Calculated properties

formula; system; functional; remark; result
an isolated pair of neutral Ne and Sb atoms; lowest electronic state found, relative to the separate atoms; scalar-relativistic r2SCAN; not checked against measurements; "potential energy of interaction with the atoms 1.1 Å apart 56.39 eV; potential energy of interaction with the atoms 1.2 Å apart 35.73 eV; potential energy of interaction with the atoms 1.3 Å apart 23.05 eV; potential energy of interaction with the atoms 1.4 Å apart 15.22 eV; potential energy of interaction with the atoms 1.5 Å apart 10.33 eV; potential energy of interaction with the atoms 1.6 Å apart 7.236 eV"
isolated neutral Zr–La atom pair; lowest electronic state found, relative to the separate atoms; scalar-relativistic LDA; not checked against measurements; "potential energy of interaction with the atoms 1.4 Å apart 46.32 eV; potential energy of interaction with the atoms 1.5 Å apart 28.65 eV; potential energy of interaction with the atoms 1.6 Å apart 16.90 eV; potential energy of interaction with the atoms 1.8 Å apart 3.573 eV; potential energy of interaction with the atoms 2 Å apart -2.030 eV; potential energy of interaction with the atoms 2.2 Å apart -3.912 eV"
isolated neutral Cs–Ta atom pair; lowest electronic state found, relative to the separate atoms; scalar-relativistic LDA; not checked against measurements; "potential energy of interaction with the atoms 0.9 Å apart 484.9 eV; potential energy of interaction with the atoms 1 Å apart 310.8 eV; potential energy of interaction with the atoms 1.1 Å apart 202.7 eV"
isolated neutral Mg–W atom pair; lowest electronic state found, relative to the separate atoms; scalar-relativistic LDA; "not checked against measurements; lacks spin-orbit coupling, which matters here"; "potential energy of interaction with the atoms 1.5 Å apart 13.60 eV; potential energy of interaction with the atoms 1.6 Å apart 9.591 eV; potential energy of interaction with the atoms 1.8 Å apart 4.574 eV; potential energy of interaction with the atoms 2 Å apart 1.579 eV; potential energy of interaction with the atoms 2.2 Å apart -0.074 eV; potential energy of interaction with the atoms 2.4 Å apart -0.851 eV"